Simulation summary

Task: estimate the PBEsol result for CaAuCuSi2 (space group I-4m2).
Answer: B_0 105 GPa

Q: What does PBEsol give for Ba6SSe3Te2 (space group C2/m, no. 12)?
A: The B_0 is 38 GPa.

Q: What does PBEsol give for TaW3C2N2 (space group P3m1)?
A: The B_0 is 385 GPa.

Q: What does PET-OMAD-S (machine-learned potential) give for palladinite (PdO)?
A: The B_0 is 167 GPa.

Task: estimate the SevenNet-l3i5 (machine-learned potential) result for RhNiBaGe2 (space group I-4m2, no. 119) (remark: doubtful: it relaxed to a cell whose proportions differ from the given one's by over 8%).
Answer: B_0 48 GPa

Q: What does r2SCAN give for rocksalt RbI?
A: The B_0 is 11 GPa.
In experiments on it, the bulk modulus is 10.6 GPa (300 K).

Task: estimate the PET-OMat-S (machine-learned potential) result for InRh2Y2 (space group Immm, no. 71).
Answer: B_0 98 GPa

Task: estimate the PBEsol result for AlRhRuTi (space group P4mm, no. 99).
Answer: B_0 221 GPa

Task: estimate the PBEsol result for NiZrHfSi3 (space group Amm2, no. 38).
Answer: B_0 133 GPa

Q: What does PET-OMat-S (machine-learned potential) give for SnPt6Sb (space group Fm-3m, no. 225)?
A: The B_0 is 182 GPa.

Q: What does SevenNet-0 (machine-learned potential) give for Al7ZnBa2 (space group P-4m2, no. 115)?
A: The B_0 is 44 GPa.

Task: estimate the PET-OMAD-S (machine-learned potential) result for AgTaCu2 (space group P-6m2).
Answer: B_0 142 GPa

Task: estimate the PBEsol result for CuPtBa2 (space group Amm2, no. 38).
Answer: B_0 33 GPa

Task: estimate the PBEsol result for Ni2WCu (space group P4/mmm).
Answer: B_0 229 GPa

Task: estimate the rVV10 result for Rh2Cl2I3Br (space group P1, no. 1).
Answer: B_0 23 GPa

Q: What does PBEsol give for Tl2MgSr (space group Fm-3m, no. 225)?
A: The B_0 is 37 GPa.

Task: estimate the PBEsol result for BiInO4 (space group Cmmm, no. 65).
Answer: B_0 148 GPa

Q: What does HSE06 give for W5Nb (space group P-3m1, no. 164)?
A: The B_0 is 305 GPa.

Q: What does HSE06 give for AlCuHf (space group P-6m2, no. 187)?
A: The B_0 is 126 GPa.

Q: What does r2SCAN give for BiSc2O2 (space group I4/mmm, no. 139)?
A: The B_0 is 86 GPa.

Q: What does PBEsol give for FeCoSb (space group P4/nmm, no. 129)?
A: The B_0 is 112 GPa.

Task: estimate the LDA result for AlLiS2 (space group P-4m2, no. 115).
Answer: B_0 55 GPa

Task: estimate the PET-OMat-S (machine-learned potential) result for Ru2MoMg (space group P4/mmm, no. 123).
Answer: B_0 166 GPa

Task: estimate the PBEsol result for CaLiRbSe2 (space group I-4m2, no. 119).
Answer: B_0 18 GPa